First-principles data

Calculations on a Ga atom (neighbours O at 1.85, 1.88, 1.96, 2.01 and 2.17 Å; nearest metal Ga at 3.03 Å; 1.77 Å from the defect) at an O vacancy (charge +2; the missing O was bonded to 3 Ga; nearest metals Ga at 1.8 Å, Ga at 2.5 Å, Ga at 2.5 Å, Ga at 2.5 Å and Ga at 3.1 Å) in Ga$_2$O$_3$ with an amorphous structure with r2SCAN meta-GGA (remark: not checked against measurements; a learned potential made the glass; includes a lasting rearrangement of the glass; without the cell's charged background, about 0.2 eV higher per unit of positive charge; with the core hole its sign may differ) yield a Ga 1s binding energy shift in the initial-state approximation, relative to the Ga mean in the pristine film of 0.75 eV and a Ga 1s binding energy shift in the initial-state approximation, relative to the same atom without the defect of 0.94 eV.
With one-shot HSE06 on r²SCAN+rVV10 orbitals and geometries, we obtain for a free-standing (110) film of 6 cation layers cut from rutile (P42/mnm) TiO2 (2×1 cell, bare, doped with 2 In for Ti and 1 O vacancy per 38 Å² cell, dopants in the second cation layer) (remark: not checked against measurements) a solution energy (taking up bixbyite In2O3 and giving off rutile TiO2) of 1.056 eV per In.
With RPBE//rev-vdW-DF2, we obtain for SiHI$_2$ adsorbed on silicon-terminated NbSi$_2$(10$\bar{1}$2) after deposition of 13.7 at./nm² of silicon (slab cell with a surface area of 1.53 nm²) (remark: the same calculation in rev-vdW-DF2 missed its lab check on clean surfaces; an adsorbed state may be short-lived; the layer has a lower arrangement that the search missed) a change in adsorption energy relative to the clean surface (positive = weaker binding) of 0.09 eV.
Calculations on the Al-Li pair (Al$_{Si}$–Li$_{i}$) in quartz (SiO$_2$) (P3$_2$21) (charge -1, spin 1/2, about C1 symmetry, nucleus: Al with 4 O at 1.70 to 1.76 Å and 1 Li at 2.56 Å, part of the defect, 5.06 Å from the atom with the most spin) with DD-PBE0 on HSE06 geometries (remark: this charge is never the stable one; the sign means little, as η is near 1) yield a ²⁷Al C$_Q$ of 7.86 MHz.
Calculations on a free-standing 1.37 nm thick (112) film of Al3Ti (I4/mmm) (D022 structure, 6 atomic layers) with r2SCAN meta-GGA (remark: not checked against measurements; magnetic here, unlike the bulk, perhaps spuriously) yield an E − E$_{bulk}$ per atom at 0 K of 0.231 eV/atom and an effective surface energy γ$_{eff}$ at 0 K (excess energy per nominal area) of 1.62 J/m².
Calculations on the elementary step SiHI$_3$* → SiHI$_2$* + I* at the Co/Si-terminated (110) surface of CoSi$_2$ with rev-vdW-DF2 (remark: this method missed its lab check; an earlier saddle may be higher; it probably has a faster way to split; no saddle, and the path may rise further) yield a forward barrier on the proposed reaction coordinate, measured from the adsorbed reactant of 0.17 eV and a barrier along the proposed path, relative to the gas-phase reactant of -0.93 eV.
With r2SCAN meta-GGA, we obtain for the Σ9 (771)/(-5-57)[1-10] asymmetric tilt grain boundary in rock-salt MgO a shortest distance between two magnesium atoms of 2.58 Å, a minimum interatomic distance between Mg and O of 1.87 Å and a shortest distance between two oxygen atoms of 2.61 Å.
Calculations on an ordered monolayer of the alcohol C8H18O (R-OH → RO* + ½ H2, R = octyl) on clean Al(111) single-crystal surface (4.84 molecules per square nanometre, with 1 in the computational cell) with optB88-vdW on rev-vdW-DF2 geometries (remark: not checked against measurements; noisy by about 0.05 eV) yield a substrate work function before coating of 4.26 eV.